Computed values

DFT (PBE) gives the tin lead silicide Sn2PbSi5 (space group Pm) a shortest Pb–neighbor distance in the first coordination shell of 2.660 Å and a longest Pb bond length in the first coordination shell of 2.887 Å.